ScNi4In (F-43m): theory against experiment

### Lattice constant a
| source | value | notes |
|---|---|---|
| PBEsol | 6.807 Å | calculated |
| r2SCAN | 6.835 Å | calculated |
| experiment | 6.872 Å | MgCu4Sn type |